First-principles data

Ba$_3$P$_6$O$_6$N$_8$ (P-3, no. 147) was studied in HSE, where its calculated band gap equals 6.1 eV.
Sr4MgSiTe2Se (P63/mmc) was studied in r²SCAN+rVV10, where its calculated band gap equals 0.8 eV.
Within HSEsol, Ba$_{16}$CuAl$_6$NbSb$_8$S$_{40}$ (Cm, no. 8) is found to have a calculated band gap of 2.4 eV.
Sr$_2$Si$_5$N$_8$ (Pmn2$_1$, no. 31) was studied in HSE, where its calculated band gap equals 4.5 eV. In experiments on Sr2Si5N8 (Pmn21), the optical gap is 4.4 eV (approximate, reflection spectrum).
Mg$_2$AuO$_2$Cl (R-3m, no. 166) was studied in HSE, where its calculated band gap equals 3.3 eV.
RbCuTe (P6$_3$/mmc, no. 194) was studied in HSE, where its calculated band gap equals 1.6 eV.
Within r²SCAN, Mg$_9$Co$_3$Ga$_4$O$_9$ (P4/mmm, no. 123) is found to have a calculated band gap of 0.0 eV.
Within HSE, RbCu2Br3 (Pnma) is found to have a calculated band gap of 3.4 eV.
Within HSE, InRh(BO$_3$)$_2$ (R-3, no. 148) is found to have a calculated band gap of 4.1 eV.
Sn$_3$(SO$_4$)$_2$(SeO$_4$)$_4$ (P-1, no. 2) was studied in G0W0 with spin-orbit coupling, where its calculated band gap equals 5.5 eV.
Within DD-r²SCANH with spin-orbit coupling, NaBa2BiSe (P63/mmc) is found to have a calculated band gap of 1.1 eV.
Within r²SCAN, Y$_6$Hf$_7$P$_{14}$ (R-3, no. 148) is found to have a calculated band gap of 0.0 eV.
Within HSE, AlSiC$_2$ (P-3m1, no. 164) is found to have a calculated band gap of 1.5 eV.
Within HSE, ordered In$_{0.2}$Ga$_{0.7}$Al$_{0.1}$As (P1, no. 1) is found to have a calculated band gap of 1.3 eV.
Within r²SCAN, ScFePt2 (I4/mmm) is found to have a calculated band gap of 0.0 eV.
Within r²SCAN, ZnAl$_2$GeN$_4$ (Pmn2$_1$, no. 31) is found to have a calculated band gap of 3.5 eV.
Hf$_5$O$_9$S (P2$_1$/c, no. 14) was studied in HSE, where its calculated band gap equals 2.1 eV.
Within HSE, MoBTe$_3$ (P-3m1, no. 164) is found to have a calculated band gap of 1.3 eV.
K6MgO4 (P63mc) was studied in HSE, where its calculated band gap equals 3.1 eV.
Within HSE, KSi18C18H12Br (P312) is found to have a calculated band gap of 4.1 eV.
Within HSE, Tl3PmCl6 (P21/c) (remark: 4f levels left out) is found to have a calculated band gap of 4.7 eV.
Within HSE, langasite-type STGS is found to have a calculated band gap of 5.8 eV.
Within r²SCAN, Ca$_4$Hf$_3$Ta$_2$N$_{10}$ (C2/m, no. 12) is found to have a calculated band gap of 1.1 eV.
BeSi$_{30}$N$_{40}$ (Pm, no. 6) was studied in DD-r²SCANH, where its calculated band gap equals 4.9 eV.
Within HSE, Ca$_7$Mn$_{16}$BeAs$_{16}$ (Pm, no. 6) is found to have a calculated band gap of 1.5 eV.
Within HSE, Ca$_3$Y$_4$F$_{18}$ (I-43m, no. 217) is found to have a calculated band gap of 9.7 eV.
NiFe$_5$O$_9$ (P-1, no. 2) was studied in r²SCAN+U, where its calculated band gap equals 0.3 eV.
Na$_3$PtO$_4$ (P2/c, no. 13) was studied in r²SCAN, where its calculated band gap equals 0.1 eV.
Se7S2 (C2) was studied in r²SCAN+rVV10, where its calculated band gap equals 1.3 eV.
MgSi(BO$_3$)$_2$ (R-3, no. 148) was studied in HSE, where its calculated band gap equals 7.8 eV.
Zn$_2$NiO$_4$ (C2/m, no. 12) was studied in HSE, where its calculated band gap equals 1.5 eV.
Within r²SCAN, Cs$_2$CaSiO$_4$ (Pca2$_1$, no. 29) is found to have a calculated band gap of 4.6 eV.